Calculated properties

| Compound | Space group | Method | Remark | Result |
|---|---|---|---|---|
| SbSiSe3 | R-3 | r²SCAN+rVV10 | - | stiffness coefficient c15 5.2 GPa |
| AlNiLa2 | R3m | r²SCAN | - | volume 24.5 Å³ per atom |
| AlAu6Zr | C2/m | r²SCAN | - | zirconium 4d density of states at the Fermi energy per eV per zirconium atom 0.74; gold 5d density of states at the Fermi energy per eV per gold atom 0.065; aluminum 3p density of states at the Fermi energy per eV per aluminum atom 0.25 |
| FeLaAs2 | Pmma | r²SCAN | - | formation energy from the elements -0.93 eV atom⁻¹ |
| MgFe2SnO6 | R3 | r²SCAN+U | - | formation energy from the elements -2.03 eV atom⁻¹ |
| Al3MoHf2 | R-3m | r²SCAN | - | C_abs/V of a small sphere in water (400–700 nm) 14 μm²/μm³; C_abs/V of a small sphere in water (700–1350 nm) 5.6 μm²/μm³ |
| PdKCsCl6 | P312 | r²SCAN+rVV10 | - | electron effective mass for density of states calculations 14 mₑ; N_c at 300 K 1.3e+21 cm^-3; E_CB2 − E_CB1 0.00 eV; m_h 18 mₑ; hole DOS mass m_dh 15 mₑ; valence band effective density of states N_v at 300 K 1.4e+21 cm^-3 |
| ZnMnMg14 | P-6m2 | r²SCAN | - | manganese 3d density of states at the Fermi energy per eV per manganese atom 0.80; zinc 3d density of states at the Fermi energy per eV per zinc atom 0.004 |
| SnBi3K3O8 | R-3m | r²SCAN shifted to the HSE06 gap with spin–orbit coupling | - | refractive index in the long-wavelength limit 2.17; ion-clamped dielectric constant 4.72; n at 589 nm 2.30; long-wavelength birefringence 0.233; refractive-index anisotropy at 589 nm 0.269; lowest photon energy with direct absorption coefficient α_dir ≥ 1 μm⁻¹ 3.04 eV |
| Ir4NiW5 | P4/mmm | r²SCAN | - | perceptual lightness L* 81; colour parameter a* 0.00; CIELAB b* 0.00; C* value in CIELAB color space 0.00 |
| Ni2LaGeN | Cmcm | r²SCAN | - | ε_1 at 633 nm -3.6; imaginary part of the dielectric function at 633 nm 14 |
| Cu2KFr2Cl6 | C2/m | r²SCAN+rVV10 | - | volume 31.6 Å³ per atom |
| Pd8AgBi2 | Immm | r²SCAN | - | unscreened Drude ħω_p 4.48 eV; minimum unscreened ħω_p over polarizations 4.12 eV; localized surface plasmon resonance quality factor −ε_1/ε_2 at 633 nm 0.53; solar absorptance α_s (opaque) 35 %; light transmittance τ_v of a 10 nm layer 24 %; width of the hyperbolic frequency range 0.00 eV |
| V4SnGeN2 | P-6m2 | r²SCAN | - | perceptual lightness L* 75; colour parameter a* 0.00; CIELAB b* 4; C* value in CIELAB color space 4 |
| Cu2PtIr3B3 | Amm2 | r²SCAN | - | density of electronic states at ε_F 0.23 per eV per atom |
| Hf3ScY2N6 | C2/m | r²SCAN | - | formation energy from the elements -2.00 eV atom⁻¹ |
| CsCl-type AuLu | - | r²SCAN | - | shear elastic modulus 41.0 GPa; elastic modulus 109 GPa; Poisson's ratio (μ) 0.33; crystallographic density D_x 14.4 g/cm3; bulk modulus (K) 107 GPa; universal anisotropy index A^U 0.14 |
| ZnGa8Al2 | C2/m | r²SCAN | metallic, and in good metals electrons carry most of the heat | K/μ 7.55; longitudinal acoustic velocity 3.53 km/s; sound velocity v_T (shear mode) 1.19 km/s; average sound velocity 1.35 km/s; T_D 154 K; glass limit of κ_lat 0.48 W/(m K) |
| Zn3CdFr2F12 | R-3m | r²SCAN | - | closest Zn–F contact distance 1.94 Å; closest Cd–F contact distance 2.19 Å; closest Fr–F contact distance 3.19 Å |
| CuNi3Cr | C2/c | r²SCAN | - | closest Ni–Cu contact distance 2.47 Å; closest Cr–Ni contact distance 2.48 Å; nearest-neighbour spacing d(Ni–Ni) 2.49 Å |
| Al2GaCu2Ba | Cmcm | r²SCAN | - | volume 18.9 Å³ per atom |
| Ta4C3N | Pm-3m | r²SCAN | - | reflectivity at 450 nm 49 %; reflectivity at 550 nm 79 %; reflectivity at 633 nm 85 %; reflectivity at 650 nm 85 % |
| FeCoNa2F8 | Cmmm | r²SCAN+U | - | mean Bader atomic volume of sodium 7.8 Å3; mean Bader atomic volume of cobalt 7.7 Å3; mean Bader atomic volume of iron 7.6 Å3; mean Bader atomic volume of fluorine 15.2 Å3 |
| NbCoCa2O6 | P21/c | r²SCAN+U | - | electron occupation of the 3d subshell per cobalt atom 7.1; cobalt 3d band centre (filled states only, valence band top at zero) -2.13 eV; electron occupation of the 4d subshell per niobium atom 2.6; niobium 4d band centre (filled states only, valence band top at zero) -3.96 eV; electron occupation of the 2p subshell per oxygen atom 5.1; oxygen 2p band centre (filled states only, valence band top at zero) -2.50 eV |
| ErO2H2Cl | P21/m | r²SCAN+rVV10 | - | effective mass of electrons at an angle of 11° to [10−1] 1.8 mₑ; effective mass of electrons in the plane perpendicular to that direction 0.82 mₑ |
| Pu2RbF7 | Cmmm | r²SCAN | - | spontaneous magnetization 0.58 T |
| Ga2Zn3 | R-3m | r²SCAN | - | average partial charge on zinc by Bader partitioning 0.01 e; average partial charge on gallium by Bader partitioning -0.01 e |
| NbFeBa4O8 | P21/c | r²SCAN+U | - | conduction-band effective mass 5.00 mₑ |
| Cu2AuSi | Pnma | r²SCAN | - | volume 14.1 Å³ per atom |
| C10H5BrO3 | P-1 | r²SCAN+rVV10 | - | stiffness coefficient c24 -2.3 GPa; stiffness coefficient c25 -1.0 GPa; stiffness coefficient c26 0.6 GPa; stiffness coefficient c34 5.6 GPa; stiffness coefficient c35 -1.8 GPa; stiffness coefficient c36 -2.0 GPa |
| Ti2Cu2Tb2Ba2O11 | P4/mmm | r²SCAN | - | K/μ 1.76; longitudinal acoustic velocity 6.06 km/s; sound velocity v_T (shear mode) 3.45 km/s; average sound velocity 3.83 km/s; T_D 493 K; glass limit of κ_lat 1.3 W/(m K) |
| RePr3O7 | Cmcm | r²SCAN | 4f levels left out | energy above the convex hull 44 meV atom⁻¹; crystallographic density D_x 7.57 g/cm3; total mag. moment w/o 4f contribution 0.00 μB per formula unit; SOC-corrected formation energy -3.021 eV atom⁻¹ |